First-principles data

Compound & Symmetry & Case & Method & Remark & Electron band mass [m_0] \\
\hline
NbVMoO8 & Cm & +2% uniaxial strain along [001] & LDA+U & - & 1.13 \\
Sc3InN4 & Pm-3m & -2.4% biaxial strain in the (001) plane & mBJ & - & 0.45 \\
B$_2$NP & #187 & under an applied pressure of 2 GPa & PBE+D3 & - & 0.09 \\
Ca2SnTeO6 & C2/m & +1% biaxial strain in the (001) plane & DFT-PBE & - & 0.45 \\
HfSn$_2$SiO$_8$ & #65 & - & revPBE & - & 0.30 \\
cubic zirconium dioxide & - & - & PBE+U & - & 0.76 \\
PbHg$_2$SeTe$_2$ & #44 & - & DFT (r2SCAN) & - & 0.22 \\
scandium niobate & #4 & - & DFT-PBE & doubtful & 2.61 \\